At the LDA level, VMoSSe3 (P3m1, #156) (lattice parameters set to NbMoSSe3 values) shows a net moment of 0.1 μB per atom. At the LDA level, Ca3Ag2Al (Cmmm, #65) shows a density of states within about 0.2 eV of the Fermi level of 0.616 states/eV per atom. According to LC-ωPBE, Ga2Te2Se (I41md, #109) has a volume of 33 Å³ per atom. According to r²SCAN, SrTiF5 (C2/c, #15) (remark: without LO-TO splitting) has a top optical phonon of 579 cm⁻¹. At the GGA-PBEsol level, K2Mg3PbP4 (C222, #21) (remark: doubtful) shows a static permittivity of 19. At the r²SCAN level, Ta2NbAsP2 (Amm2, #38) shows a lattice constant a of 3.356 Å, a lattice constant b of 10.08 Å, a lattice constant c of 5.813 Å, a density of 9.993 g/cm³ and a mean distance to the nearest neighbour of 2.552 Å. According to HSE06, Y4AsP2Se (P2/m, #10) has a density of states within about 0.2 eV of the Fermi level of 0.197 states/eV per atom, a shear modulus (Hill average) of 61.12 GPa, a Young's modulus (Hill average) of 148.7 GPa, a Poisson's ratio (Hill average) of 0.217, a longitudinal speed of sound in a polycrystal of 5.768 km/s and a transverse speed of sound in a polycrystal of 3.469 km/s. According to LDA, ordered Sr0.5Ca0.5ZnCl4 (I-4, #82) has a hole mass (harmonic mean over directions) of 1.610 m_e. At the PBEsol+D3 level, ordered Sr3As1.5P0.5 (Cm, #8) (remark: doubtful: it includes the strain energy of another functional's geometry) shows an energy of mixing from Sr3P2 and Sr3As2 in the P-3m1 structure of 2.019 meV/atom. At the mBEEF level, CuInSiO4 (Imma, #74) shows a calculated smallest direct gap of 0.600 eV. According to r²SCAN, β-CoAl ((111) in-plane biaxial strain of +3%, no out-of-plane cell relaxation) (remark: without LO-TO splitting) has a top optical phonon of 341 cm⁻¹. At the LDA level, Rb2CaMgF6 (Fm-3m, #225) (remark: doubtful: it includes the strain energy of another functional's geometry) shows an energy of formation of -3.6 eV per atom.